Task: estimate the LDA result for Cd₃HgTe₆Zn₂ (space group #8).
Answer: volume 31.4 Å3/atom